Calculated properties

| compound | symmetry | theory | result |
|---|---|---|---|
| cubic ZrCoPdZn | #216 | DFT (r2SCAN) | number of electrons in occupied 4d states per Zr atom 3.3; occupied Zr 4d band center relative to the Fermi level -2.49 eV; number of electrons in occupied 3d states per Co atom 7.8; occupied Co 3d band center relative to the Fermi level -2.07 eV; number of electrons in occupied 4d states per Pd atom 9.2; occupied Pd 4d band center relative to the Fermi level -3.84 eV |
| triclinic Ca2MnSbO6 | #2 | r2SCAN+U | number of electrons in occupied 2p states per O atom 5.2; oxygen 2p band centre (filled states only, valence band top at zero) -3.07 eV |
| monoclinic PdIn | #12 | DFT (r2SCAN) | number of electrons in occupied 4d states per Pd atom 9.3; occupied Pd 4d band center relative to the Fermi level -3.14 eV; number of electrons in occupied 5s states per In atom 1.1; occupied In 5s band center relative to the Fermi level -5.88 eV; number of electrons in occupied 5p states per In atom 1.9; occupied In 5p band center relative to the Fermi level -3.42 eV |
| monoclinic Li2US3 | #12 | DFT (r2SCAN) | number of electrons in occupied 6d states per U atom 2.4; number of electrons in occupied 5f states per U atom 2.9; occupied U 5f band center relative to the Fermi level -1.23 eV; number of electrons in occupied 3p states per S atom 4.7; occupied S 3p band center relative to the Fermi level -3.28 eV |
| hexagonal Hf6MoSb2 | #189 | DFT (r2SCAN) | number of electrons in occupied 5p states per Sb atom 3.6; occupied Sb 5p band center relative to the Fermi level -3.93 eV |
| Zr3Fe4As4 | Pm | DFT (r2SCAN) | number of electrons in occupied 4p states per As atom 3.8; occupied As 4p band center relative to the Fermi level -4.21 eV |
| monoclinic NiMn2I6 | #12 | r2SCAN+U+rVV10 | number of electrons in occupied 3d states per Ni atom 8.4; nickel 3d band centre (filled states only, valence band top at zero) -4.03 eV; number of electrons in occupied 3d states per Mn atom 5.2; manganese 3d band centre (filled states only, valence band top at zero) -4.00 eV; number of electrons in occupied 5p states per I atom 5.5; iodine 5p band centre (filled states only, valence band top at zero) -2.19 eV |
| orthorhombic KCu(CO3)F | #26 | r2SCAN+U | number of electrons in occupied 2p states per O atom 4.8; oxygen 2p band centre (filled states only, valence band top at zero) -3.49 eV; number of electrons in occupied 2p states per F atom 5.7; fluorine 2p band centre (filled states only, valence band top at zero) -3.54 eV |